RPA predicts that rock-salt SnTe (Fm-3m) (on the r2SCAN+rVV10 structure) has a cohesive energy per atom of 3.05 eV per atom. Measurements on SnTe (Fm-3m) find a cohesive energy of 568 kJ/mol (heats of formation).

LAK predicts that InBr3 (C2/m) has an E_f of -1.0 eV per atom. Experiment gives it a formation enthalpy of -97.2 kcal/mol (298 K).